Simulation summary

Formula  Space group  Case  Functional  Remark  Formation energy [eV]
Fe3Pt4PdNi4  Pm, monoclinic  neutral antisite palladium on the iron sublattice (next to 6 Ni, 2 Pd and 4 Pt), 24-atom simulation cell, with respect to the elemental phases  r2SCAN  doubtful: it includes the strain energy of another functional's geometry  0.78
Ir2ZnGa  P4/mmm  neutral Ga vacancy, 32-atom cell, from the pure elements  MACE-MPA-0 (machine-learned potential)  -  2.73
Fe13Co3  P4/mmm  neutral Fe vacancy (site 4 of 4), 32-atom cell, Co-rich  PBEsol  -  2.48
Sc5RuNi2  I4/mcm, tetragonal  neutral nitrogen at an interstitial site, 32-atom simulation cell, with respect to the elemental phases  HSE06  doubtful: it includes the strain energy of another functional's geometry  -2.33